Calculated properties

crystal	symmetry	case	method	remark	result
Ag2TlAlS4	I-4, tetragonal	-	DD-RSH-CAM	-	calculated energy gap between occupied and unoccupied states 1.708 eV
molybdenum trioxide-II	P21/m, monoclinic	Si-for-Mo substitution, on 1 of 8 sublattice sites	rVV10	-	calculated energy gap between occupied and unoccupied states 0.183 eV
Zn5Se4Te	Cm, monoclinic	Fe-for-Zn substitution (next to 3 Se and 1 Te), on 1 of 15 sublattice sites	DFT-PBEsol	-	calculated energy gap between occupied and unoccupied states 0.000 eV
BaInSb	Pnma, orthorhombic	Bi-for-Sb substitution, on 1 of 8 sublattice sites	DFT-r2SCAN	-	calculated energy gap between occupied and unoccupied states 0.000 eV
Sr4Hf3ZrO12	P-1, triclinic	N-for-O substitution (site 6 of 6), on 1 of 24 sublattice sites	r2SCAN50	-	calculated energy gap between occupied and unoccupied states 5.979 eV; cell spin magnetic moment 1 μB; maximum atom-resolved spin moment 0.750 μB
RbZn4P3	R-3m	Si substituting for P (4-fold site), 1 in 12	DD-r2SCANH	-	calculated energy gap between occupied and unoccupied states 0.000 eV
InN	F-43m	-	rev-vdW-DF2	-	calculated energy gap between occupied and unoccupied states 0.000 eV
Ga2Al2AsSb3	Cm	neutral Sb vacancy (site 5 of 6), 48-atom cell	DFT-r2SCAN	-	calculated energy gap between occupied and unoccupied states 0.000 eV
chalcostibite copper antimony disulfide	-	W-for-Cu substitution, on 1 of 8 sublattice sites	DFT-HSE06	doubtful: the k-points may have missed a band edge, or a crossing of bands	calculated energy gap between occupied and unoccupied states 0.192 eV
In3GaSe2S2	P3m1, trigonal	neutral In vacancy (site 5 of 6), 48-atom supercell	MS0	-	calculated energy gap between occupied and unoccupied states 0.000 eV
InAl4BAs6	P3m1, trigonal	Sn-for-As substitution (site 4 of 6), on 1 of 24 sublattice sites	DFT-HSE06	-	calculated energy gap between occupied and unoccupied states 0.000 eV
chalcopyrite cadmium germanium arsenide	-	W-for-Ge substitution, on 1 of 8 sublattice sites	DFT-r2SCAN	-	calculated energy gap between occupied and unoccupied states 0.000 eV
zinc diarsenide (ZnAs2)	P21/c, monoclinic	Pb-for-Zn substitution (site 2 of 2), on 1 of 8 sublattice sites	WC	-	calculated energy gap between occupied and unoccupied states 0.000 eV
Ge13SiC2	P1, triclinic	-	DFT-r2SCAN	-	calculated energy gap between occupied and unoccupied states 0.000 eV
Hg2Zn5S6Te	R3m, rhombohedral	-	DFT-r2SCAN	-	calculated energy gap between occupied and unoccupied states 0.021 eV
NaLiZnO2	P3m1, trigonal	Cu-for-Zn substitution, on 1 of 9 sublattice sites	DFT-HSE06	-	calculated energy gap between occupied and unoccupied states 2.841 eV; cell spin magnetic moment 1 μB; maximum atom-resolved spin moment 0.714 μB